{"formula": "BiAg3S4", "sg": "I-42m, no. 121", "xc": "PBEsol+D3", "density of states N(E) averaged over approximately E_F ± 0.2 eV [states/eV per atom]": 0.478}
{"formula": "full-Heusler Co2FeGe", "xc": "WC", "density of states N(E) averaged over approximately E_F ± 0.2 eV [states/eV per atom]": 1.166, "avg. Fermi velocity v_F [10⁵ m/s]": 2.074, "spin polarization near the Fermi level [%]": -66.99, "maximum spin magnetic moment on a single atom [μB]": 2.805}
{"formula": "InCuNiZr", "sg": "F-43m, no. 216", "xc": "HSE06", "density of states N(E) averaged over approximately E_F ± 0.2 eV [states/eV per atom]": 0.289, "avg. Fermi velocity v_F [10⁵ m/s]": 5.348, "polycrystalline shear modulus in the Voigt-Reuss-Hill approximation [GPa]": 60.76, "Young's modulus (Voigt–Reuss–Hill average) [GPa]": 158.8, "elastic stiffness c11 [GPa]": 189.6, "elastic stiffness c12 [GPa]": 111.0}
{"formula": "CdAu", "sg": "P4/mmm, no. 123", "xc": "PBEsol", "density of states N(E) averaged over approximately E_F ± 0.2 eV [states/eV per atom]": 0.247, "avg. Fermi velocity v_F [10⁵ m/s]": 15.22, "orientationally averaged unscreened plasma frequency [eV]": 9.046, "basal-plane Drude plasma energy ħω_p [eV]": 9.044, "unscreened plasma frequency along c [eV]": 9.049, "⟨ρλ⟩ (orientational average) [10⁻¹⁶ Ω m²]": 9.112}